First-principles data

With PBEsol (partly with r2SCAN force constants) + T-matrix and Boltzmann transport, we obtain for the $\mathrm{Li_{i}}$ defect in 3C-SiC (charge +1, no free-carrier scattering, 1e20 defects/cm³) (remark: the same calculation in r2SCAN missed its lab check on dopants that give free carriers; the defect's scattering is probably a little low; may not be converged in the phonon mesh) a lattice thermal conductivity at 300 K with defect scattering from force-constant changes only (defect mass neglected) of 374 W m-1 K-1.

With HSE06 (partly with r2SCAN force constants) + T-matrix and Boltzmann transport, we obtain for the $\mathrm{Y_{B}}$ defect in zincblende BP (neutral, Y relaxed off the site) (remark: the same calculation in r2SCAN missed its lab check; may not be converged in the phonon mesh; from a small supercell, whose images affect the defect strongly) a lattice thermal conductivity κ$_L$ (300 K, 1e17 defects/cm³) of 529 W m-1 K-1, a κ$_{lat}$(300 K) at a defect concentration of 1×10¹⁸ cm⁻³ of 488 W m-1 K-1, a k$_L$ (300 K, defect conc. 1e19 cm⁻³) of 324 W m-1 K-1 and a lattice thermal conductivity κ$_L$ (300 K, 1e20 defects/cm³) of 117 W m-1 K-1.

Calculations on the $\mathrm{Y_{Ga}}$ defect in beta-Ga$_2$O$_3$ (space group No. 12) (octahedral Ga site, neutral, averaged over directions) with HSE06 (partly with r2SCAN force constants) + T-matrix and Boltzmann transport (remark: the same calculation in r2SCAN missed its lab check) yield a lattice thermal conductivity κ$_L$ (300 K, 1e17 defects/cm³) of 16.2 W m-1 K-1, a κ$_{lat}$(300 K) at a defect concentration of 1×10¹⁸ cm⁻³ of 16.2 W m-1 K-1, a k$_L$ (300 K, defect conc. 1e19 cm⁻³) of 15.9 W m-1 K-1, a lattice thermal conductivity κ$_L$ (300 K, 1e20 defects/cm³) of 13.9 W m-1 K-1 and a k$_L$ (300 K, defect conc. 1e21 cm⁻³) of 8.89 W m-1 K-1.

With PBEsol (partly with r2SCAN force constants) + T-matrix and Boltzmann transport, we obtain for the $\mathrm{Mg_{Ge}}$ defect in zincblende GeSi (space group No. 216) (ordered model, charge -2, no free-carrier scattering, 1e20 defects/cm³) (remark: the same calculation in r2SCAN missed its lab check on dopants that give free carriers; the change in the bonds probably reaches beyond the atoms calculated; the real, disordered material conducts heat much less well) a lattice thermal conductivity at 300 K with defect scattering from the mass difference only of 80.3 W m-1 K-1 and a phonon thermal conductivity at 300 K with defect-induced force-constant changes but no mass difference of 43.0 W m-1 K-1.

Calculations on In on Al's site in alpha-Al2O3 (space group R-3c) (neutral, 1e20 defects/cm³) with r2SCAN + T-matrix and Boltzmann transport (remark: this method missed its lab check) yield a lattice thermal conductivity perpendicular to the c axis at 300 K of 28.9 W m-1 K-1 and a κ$_L$ ∥ c at 300 K of 29.5 W m-1 K-1.

With r2SCAN + T-matrix and Boltzmann transport, we obtain for the $\mathrm{F_{i}}$ defect in GaAs (charge -1, no free-carrier scattering, 1e20 defects/cm³) (remark: this method missed its lab check on dopants that give free carriers; the defect's scattering is probably a little low) a phonon thermal conductivity at 300 K with mean free paths limited to 20 nm by boundary scattering of 5.57 W m-1 K-1, a phonon thermal conductivity at 300 K with mean free paths limited to 100 nm by boundary scattering of 10.9 W m-1 K-1 and a phonon thermal conductivity at 300 K with mean free paths limited to 1000 nm by boundary scattering of 17.7 W m-1 K-1.

Calculations on the $\mathrm{W_{Ga}}$ defect in GaP (charge +1, 2 unpaired electrons, no free-carrier scattering, 1e20 defects/cm³) with HSE06 (partly with r2SCAN force constants) + T-matrix and Boltzmann transport (remark: the same calculation in r2SCAN missed its lab check on dopants that give free carriers; the defect's scattering is probably a little low; leaves out scattering by the defect's spin or reorientation; from a small supercell, whose images affect the defect strongly) yield a phonon thermal conductivity at 300 K with defect-induced force-constant changes but no mass difference of 73.7 W m-1 K-1.

With HSE06 (partly with r2SCAN force constants) + T-matrix and Boltzmann transport, we obtain for the $\mathrm{Mo_{Ga}}$ defect in GaN (charge +3, no free-carrier scattering, 1e20 defects/cm³, averaged over directions) (remark: the same calculation in r2SCAN missed its lab check on dopants that give free carriers; from a small supercell, whose images affect the defect strongly) a lattice thermal conductivity at 300 K with defect scattering from the mass difference only of 202 W m-1 K-1.